Computed values

DFT (PBEsol) gives a substitutional Co impurity (Co_Nb) in bcc niobium metal (remark: this method makes the host too soft in shear; this method missed its lab check) a slope of the defect formation energy versus biaxial strain in the (110) plane (tensile positive) of 45 meV/% and a dE_f/dε (uniaxial stress ∥ [100], tensile ε > 0) of 28 meV/%.